{"compound": "monoclinic HfO2", "space_group": "P21/c", "system": "vacancy of O, on the O site with 4 Hf neighbours at a mean 2.20 Å, net spin 1 μB at charge +1 and 0 μB at charge 0, in a metastable form at charge +1", "method": "hybrid DFT (HSE06)", "remark": "the host also self-traps holes; such energies were too low in their lab check", "vertical emission energy if radiative (hole capture at charge 0) [eV]": 2.67, "vertical photoionization energy (hole release from charge +1) [eV]": 4.68}